Simulation summary

Calculations on Cu2ReCl6 in Pnn2 with r²SCAN+rVV10 yield a ΔE vs. competing phases of 29 meV per atom.
Calculations on Sc29S35 in R-3 with r2SCAN yield a ΔE_f of -2.13 eV per atom.
With r2SCAN, we obtain for CuGa3P2Se2 in P-4m2 a V/N of 21.0 A^3/atom.
Calculations on H_i in Sr3SiO5 in P4/ncc with derived from HSE06, and from the study of a defect (r²SCAN, against HSE06's band edges) yield a H⁺ formation energy at the hydrogen donor level of 2.01 eV.